DFT results

1. hydroxylated monoclinic HfO2(001), with 7.6 bridging OH per nm², after adding 7.6 HF per nm², one impact of a neutral 50 eV Ar atom, incident along the normal, aimed at a point 0.1 Å from the highest Hf atom, on a line that passes 0.70 Å from F at the top and 1.99 Å from H at the top, slab at 0 K, depths below the host's highest atom, negative above it: r2SCAN molecular dynamics (remark: one trajectory, not a mean) nearest-neighbor distance d$_{NN}$ of the projectile at 0.8 fs 3.23 Å, nearest-neighbor distance d$_{NN}$ of the projectile at 5 fs 2.60 Å, nearest-neighbor distance d$_{NN}$ of the projectile at 9.2 fs 2.00 Å, nearest-neighbor distance d$_{NN}$ of the projectile at 13.4 fs 1.52 Å, nearest-neighbor distance d$_{NN}$ of the projectile at 16.1 fs 1.42 Å, nearest-neighbor distance d$_{NN}$ of the projectile at 19.1 fs 1.57 Å
2. pristine Si(100) in the p(2×2) asymmetric-dimer structure, one impact of a neutral 25 eV Xe atom, target at 0 K, bombarded at normal incidence, line of incidence 1.79 Å from Si in the surface plane and 0.84 Å from Si 1.4 Å beneath it, depth zero at the highest host atom, negative on the vacuum side: r2SCAN molecular dynamics (remark: one trajectory, not a mean) nearest-neighbor distance d$_{NN}$ of the projectile at 64.5 fs 2.25 Å, nearest-neighbor distance d$_{NN}$ of the projectile at 70.3 fs 2.26 Å, nearest-neighbor distance d$_{NN}$ of the projectile at 223.3 fs 2.86 Å, nearest-neighbor distance d$_{NN}$ of the projectile at 433.3 fs 2.99 Å, nearest-neighbor distance d$_{NN}$ of the projectile at 601.3 fs 3.40 Å, nearest-neighbor distance d$_{NN}$ of the projectile at 787.3 fs 4.29 Å
3. clean β-Si$_3$N$_4$ (0001) surface after reconstruction, one impact of a neutral 25 eV O atom, normal incidence, aimed 0.1 Å from the highest Si atom, along a line passing 0.10 Å from Si 0.6 Å below the top and 1.66 Å from N at the top, slab at 0 K, depths measured down from the host's highest atom, negative above it: r2SCAN molecular dynamics (remark: one trajectory, not a mean) nearest-neighbor distance d$_{NN}$ of the projectile at 28.7 fs 2.12 Å, nearest-neighbor distance d$_{NN}$ of the projectile at 39.3 fs 2.59 Å, nearest-neighbor distance d$_{NN}$ of the projectile at 49.4 fs 3.21 Å